compound  space group  case  theory  remark  result
trigonal ordered HgSe0.75Te0.25  No. 156  -  Stillinger-Weber (force field)  without LO-TO splitting  ω_max(Γ) 212 cm^-1
tetragonal Fe1 Mn2 Ti3  No. 123  +1.5% equibiaxial strain in (001)  PET-OMat-S (machine-learned potential)  without LO-TO splitting  ω_max(Γ) 312 cm^-1
beta-cristobalite SiO2  No. 122  +0.8% equibiaxial strain in (001)  BEEF-vdW  -  elastic strain energy 0.044 meV/atom; mean in-plane stress σ∥ (positive = tensile) 0.371 GPa
rhombohedral Cs1 H2 Na1 Pt1  No. 160  -  HSE06  -  calculated band-gap energy 2.67 eV